Calculated properties

Calculations on orthorhombic antipolar Hf0.5Zr0.5O2 (space group No. 61, Pbca) containing tin on 6.25% of its cation sites (clamped to the polar phase's (001) plane at 0% biaxial strain, in its own lowest orientation, one quasi-random Hf15Zr15Sn2O64 cell) with r2SCAN+rVV10 (remark: not checked against measurements) yield a calculated Eg (counting any defect levels) of 4.37 eV.